First-principles data

Within r2SCAN meta-GGA, a Zn atom (bonded to 4 O; 2.07 Å from the defect) at an O vacancy (charge 0; the missing O was bonded to 4 Zn; nearest metals Zn at 1.6 Å, Zn at 1.6 Å, Zn at 1.7 Å, Zn at 2.1 Å and Ga at 3.5 Å) in amorphous In-Ga-Zn-O (In:Ga:Zn = 5:1:6) (remark: such values missed their lab check; a learned potential made the glass) is found to have a QCC C_Q for Zn-67 of 31.6 MHz and a quadrupolar asymmetry of 0.20. Within r2SCAN meta-GGA, a Zn atom (bonded to 5 O; to 4 O without the defect; 3.44 Å from the defect) at an O vacancy (charge +2; the missing O was bonded to 2 In and 2 Zn; nearest metals Zn at 2.2 Å, In at 2.5 Å, Zn at 2.6 Å, In at 2.6 Å and Zn at 3.3 Å) in amorphous In-Zn mixed oxide with a molar In-to-Zn ratio of 1:2 (remark: such values missed their lab check; a learned potential made the glass) is found to have a QCC C_Q for Zn-67 of -7.8 MHz and a quadrupolar asymmetry of 0.54. Within LAK on r²SCAN geometries, a Zn atom (bonded to 4 O; 3.73 Å from the defect) at interstitial H (charge -1; as H on metal; nearest metals Zn at 1.6 Å, Zn at 1.8 Å, Zn at 2.2 Å, Zn at 3.3 Å and Zn at 3.3 Å) in amorphous In-Zn oxide (In:Zn = 1:5) (remark: such values missed their lab check; a learned potential made the glass; usually not the lowest form at this charge; includes a lasting rearrangement of the glass; the sign means little, as η is near 1) is found to have a QCC C_Q for Zn-67 of -18.4 MHz. A Zn atom (bonded to 4 O; 2.78 Å from the defect) at interstitial H (charge -1; as H on metal; nearest metals Zn at 1.8 Å, Zn at 1.8 Å, Zn at 2.6 Å, Zn at 2.8 Å and Zn at 2.8 Å) in amorphous Ga-Zn mixed oxide with a molar Ga-to-Zn ratio of 1:5 was studied in HSE06 on r²SCAN geometries (remark: such values missed their lab check; a learned potential made the glass; usually not the lowest form at this charge), where its QCC C_Q for Zn-67 equals -15.5 MHz. Within HSE06 on r²SCAN geometries, a Zn atom (bonded to 5 O; 3.58 Å from the defect) at an O vacancy (charge +2; the missing O was bonded to 1 Ga and 2 Zn; nearest metals Zn at 1.8 Å, Ga at 1.9 Å, Zn at 2.2 Å, Ga at 3.1 Å and Zn at 3.4 Å) in amorphous Ga-Zn oxide (Ga:Zn = 1:2) (remark: such values missed their lab check; a learned potential made the glass; includes a lasting rearrangement of the glass) is found to have a QCC C_Q for Zn-67 of 11.7 MHz.